{"compound": "tetragonal Ag₂HgSnS₄(110) slab", "space_group": "I-42m", "system": "terminated by half a layer of Ag over S", "method": "r2SCAN+rVV10", "displacement of surface silver atoms away from the middle of the slab [Å]": -0.85}
{"compound": "CdGeP₂ chalcopyrite", "system": "Li_Cd center", "method": "HSE06", "acceptor level (-/0) above Ev [eV]": 0.02, "acceptor level (-/0) below Ec [eV]": 1.65}